Within r2SCAN+rVV10, a free-standing (111) slab of polar orthorhombic (Pca21) HfO₂ with 5 cation layers (c as the polar axis, uptake of 1 NH₃ per surface in a 45 Å² cell) (remark: not checked against measurements) is found to have a polar displacement in the film's middle as a share of the bulk's (along the bulk's direction) of 76 %, a polar displacement of the cations relative to the anions in the film's middle (in-plane magnitude) of 0.219 Å and a polar displacement of the cations relative to the anions in the film's middle (toward the positive face) of 0.069 Å.
Within r2SCAN+rVV10, a free-standing (001) slab of polar orthorhombic (Pca21) ZrO₂ with 4 cation layers (Ps along c, 1×2 surface mesh, O²⁻ added to and removed from the positive and negative faces respectively, 1 each per 53 Å² cell) (remark: not checked against measurements; it may have no barrier to the lower form; only metastable) is found to have a polar displacement in the film's middle as a share of the bulk's (along the bulk's direction) of 116 %, a polar displacement of the cations relative to the anions in the film's middle (in-plane magnitude) of 0.022 Å and a polar displacement of the cations relative to the anions in the film's middle (toward the positive face) of 0.336 Å.
a free-standing (100) slab of polar orthorhombic (Pca21) Hf₀.₅Zr₀.₅O₂ with 12 cation layers ([001] polar axis, Hf and Zr on alternating atomic planes, pristine surfaces) was studied in r2SCAN+rVV10 (remark: not checked against measurements), where its polar displacement in the film's middle as a share of the bulk's (along the bulk's direction) equals 98 %, its polar displacement of the cations relative to the anions in the film's middle (in-plane magnitude) equals 0.283 Å and its polar displacement of the cations relative to the anions in the film's middle (toward the positive face) equals 0.006 Å.